Simulation summary

| formula | symmetry | theory | TCR at 300 K [% per K] | specific electrical resistance at 77 K [μΩ cm] | lowest 8 nm nanowire resistivity among the three axes at 300 K [μΩ cm] | current-weighted average electron MFP ⟨ℓ⟩ at 300 K [nm] | Drude lifetime τ_D at T = 300 K [fs] | κ_el at 300 K from the Wiedemann–Franz relation [W/(m·K)] |
|---|---|---|---|---|---|---|---|---|
| CoGa4Al | I4/mcm | DFT-r2SCAN | 0.36 | 15 | 89 | 2.9 | 6.4 | 8.2 |
| Sc3SnC | Pm-3m | DFT-r2SCAN | 0.41 | 2.3 | 59 | 8.0 | 21 | 29 |
| CaGa2Al2 | I4/mmm | DFT-r2SCAN | 0.37 | 4.0 | 34 | 8.3 | 9.2 | 30 |
| Mg2AgAu4Zn | P4/mmm | DFT-r2SCAN | 0.34 | 1.5 | 18 | 15 | 11 | 100 |
| SrNiSi3 | I4mm | DFT-r2SCAN | 0.39 | 2.1 | 29 | 8.0 | 10 | 37 |
| C15 LuRh2 | Fd-3m | DFT-r2SCAN | 0.35 | 4.7 | 45 | 5.9 | 12 | 28 |
| PtSbSe | P2_13 | DFT-r2SCAN | 0.35 | 9.1 | 85 | 5.9 | 8.9 | 15 |
| Heusler DyPd2Sn | - | DFT-r2SCAN | 0.34 | 21 | 110 | 2.4 | 2.8 | 8.5 |